DFT results

* Sr2Hf2SiCl5 in Immm, +1% (010) biaxial strain, out-of-plane dimension fixed: DFT-PBEsol average nearest-neighbor distance 2.676 angstrom, minimum first-shell distance around Si 2.544 angstrom, maximum distance from Si to its first-shell neighbors 2.544 angstrom
* PtPdGeSi in Pmn21, on the lattice of PtNiGeSi: DFT-PBEsol average nearest-neighbor distance 2.404 angstrom, average distance from the Pd site to its 10 nearest neighbors 2.612 angstrom
* Ag2H2OSe in Pm, at the lattice parameters of Ag2H2OS: DFT-PBEsol average nearest-neighbor distance 1.560 angstrom, mean distance between the Se site and its first-shell neighbors 1.528 angstrom
* Ga2S2Se in P-3m1: PBE+D3(BJ) (remark: doubtful) average nearest-neighbor distance 2.334 angstrom, c 9.618 angstrom, average distance from the Ga site to its 4 nearest neighbors 2.352 angstrom
* FeRh2Pd in P4mm, at the lattice parameters of FeCo2Pd: DFT-PBE average nearest-neighbor distance 2.537 angstrom, average distance from the Rh site to its 12 nearest neighbors 2.612 angstrom
* NaLiCu2Se2 in P4mm, uniaxial [001] strain of +3%, laterally clamped: DFT-PBEsol average nearest-neighbor distance 2.611 angstrom, minimum first-shell distance around Li 2.768 angstrom, maximum distance from Li to its first-shell neighbors 3.490 angstrom
* GeSi3O8 in Cmmm, +2.25% shear strain between [010] and [001]: DFT-PBEsol average nearest-neighbor distance 1.774 angstrom, minimum first-shell distance around Ge 1.860 angstrom, maximum distance from Ge to its first-shell neighbors 1.899 angstrom
* HfSSe in R3m, uniaxial [1-100] strain of +2.4%, laterally clamped: r2SCAN+D3(BJ) average nearest-neighbor distance 2.604 angstrom, minimum first-shell distance around Hf 2.561 angstrom, maximum distance from Hf to its first-shell neighbors 2.711 angstrom
* Ta3VO10 in Pm, on the lattice of Ta3NbO10: DFT-PBE average nearest-neighbor distance 1.909 angstrom, average distance from the V site to its 6 nearest neighbors 1.980 angstrom
* Mo4S6SeTe in Pm, +2.25% [010]/[001] shear strain: PBE+D3(BJ) average nearest-neighbor distance 2.437 angstrom, minimum first-shell distance around Se 2.521 angstrom, maximum distance from Se to its first-shell neighbors 2.524 angstrom
* Hf2PtS5Se, two-dimensional structure: DFT-PBE average nearest-neighbor distance 2.487 angstrom, z_max − z_min of the atomic positions 3.215 angstrom, unit-cell parameter a 3.647 angstrom, cell length b 18.26 angstrom, average distance from the Pt site to its 6 nearest neighbors 2.457 angstrom
* GeGaSbTe4, two-dimensional structure, isotropic in-plane strain of +1.2%: DFT-PBE average nearest-neighbor distance 2.929 angstrom, z_max − z_min of the atomic positions 10.40 angstrom, minimum first-shell distance around Ga 2.785 angstrom, maximum distance from Ga to its first-shell neighbors 3.130 angstrom
* LiCl in Fm-3m, on the lattice of LiBr: DFT-PBEsol average nearest-neighbor distance 2.705 angstrom, average distance from the Cl site to its 6 nearest neighbors 2.705 angstrom
* InScN2 in P4/mmm, at the lattice parameters of YScN2: DFT-PBE average nearest-neighbor distance 2.360 angstrom, average distance from the In site to its 6 nearest neighbors 2.365 angstrom
* ZrTi3Si4 in Pm, +1.5% (001) biaxial strain, out-of-plane dimension fixed: DFT-PBEsol average nearest-neighbor distance 2.526 angstrom, minimum first-shell distance around Si 2.428 angstrom, maximum distance from Si to its first-shell neighbors 2.865 angstrom
* CuGaW2O8 in P2, -4.5% (001) biaxial strain, out-of-plane dimension fixed: DFT-PBE average nearest-neighbor distance 1.872 angstrom, minimum first-shell distance around O 1.811 angstrom, maximum distance from O to its first-shell neighbors 2.103 angstrom
* Nb2TiVO8 in Cm, -2.4% biaxial strain in the (001) plane, other dimensions held: DFT-PBEsol average nearest-neighbor distance 1.868 angstrom, minimum first-shell distance around V 1.826 angstrom, maximum distance from V to its first-shell neighbors 2.172 angstrom
* hafnium titanate (HfTiO4) in R-3m, at the lattice parameters of HfZrO4: DFT-PBE average nearest-neighbor distance 2.179 angstrom, average distance from the Ti site to its 8 nearest neighbors 2.182 angstrom
* Sn5GeSi10 in P2, +2% (100) biaxial strain, out-of-plane dimension fixed: DFT (r2SCAN) average nearest-neighbor distance 2.494 angstrom, minimum first-shell distance around Sn 2.599 angstrom, maximum distance from Sn to its first-shell neighbors 2.753 angstrom
* Zr3Al3C5 in P63/mmc, +2% (0001) biaxial strain, out-of-plane dimension fixed: DFT (r2SCAN) average nearest-neighbor distance 2.171 angstrom, minimum first-shell distance around Zr 2.332 angstrom, maximum distance from Zr to its first-shell neighbors 2.528 angstrom
* Si3GePb2 in F222, at the lattice parameters of Si3GeSn2: DFT (r2SCAN) average nearest-neighbor distance 2.630 angstrom, average distance from the Pb site to its 6 nearest neighbors 2.889 angstrom
* Hg2AsF in P-6m2, +1.5% biaxial strain in the (0001) plane, other dimensions held: DFT-PBE average nearest-neighbor distance 2.690 angstrom, minimum first-shell distance around As 2.690 angstrom, maximum distance from As to its first-shell neighbors 2.699 angstrom
* NbCoAl in Amm2, +1% uniaxial strain along [010], other dimensions held: DFT-PBEsol average nearest-neighbor distance 2.484 angstrom, minimum first-shell distance around Nb 2.668 angstrom, maximum distance from Nb to its first-shell neighbors 3.271 angstrom
* Ru2Cl3Br3 in Amm2, uniaxial [100] strain of +3%, laterally clamped: rev-vdW-DF2 average nearest-neighbor distance 2.424 angstrom, minimum first-shell distance around Ru 2.381 angstrom, maximum distance from Ru to its first-shell neighbors 2.494 angstrom
* TiNbVN3 in Imm2, +1.12% [100]/[001] shear strain: DFT (r2SCAN) average nearest-neighbor distance 2.085 angstrom, minimum first-shell distance around Ti 2.036 angstrom, maximum distance from Ti to its first-shell neighbors 2.132 angstrom
* Cu3Zn2 in R-3m, at the lattice parameters of Ag3Zn2: DFT-PBE average nearest-neighbor distance 2.640 angstrom, average distance from the Cu site to its 12 nearest neighbors 2.772 angstrom
* LaMn2Ge2 in I4/mmm, +3.38% [001]/[100] shear strain: DFT-PBE average nearest-neighbor distance 2.577 angstrom, minimum first-shell distance around La 3.168 angstrom, maximum distance from La to its first-shell neighbors 3.514 angstrom
* WIn2B2 in Imm2, +2.25% [100]/[010] shear strain: DFT-PBEsol average nearest-neighbor distance 2.104 angstrom, minimum first-shell distance around B 1.718 angstrom, maximum distance from B to its first-shell neighbors 1.718 angstrom
* Cd2SeSO6 in Pm, at the lattice parameters of Pb2SeSO6: DFT-PBEsol average nearest-neighbor distance 1.775 angstrom, average distance from the Cd site to its 9 nearest neighbors 2.747 angstrom
* W4Te3S5, two-dimensional structure, isotropic in-plane strain of +0.75%: DFT-PBEsol average nearest-neighbor distance 2.491 angstrom, z_max − z_min of the atomic positions 3.468 angstrom, minimum first-shell distance around W 2.372 angstrom, maximum distance from W to its first-shell neighbors 2.825 angstrom
* MgZnSe2 in P-4m2, +1% (100) biaxial strain, out-of-plane dimension fixed: DFT-PBE average nearest-neighbor distance 2.536 angstrom, minimum first-shell distance around Se 2.514 angstrom, maximum distance from Se to its first-shell neighbors 2.601 angstrom
* ScSb5O12 in R-3m, at the lattice parameters of LaSb5O12: DFT-PBEsol average nearest-neighbor distance 2.037 angstrom, average distance from the Sc site to its 12 nearest neighbors 2.637 angstrom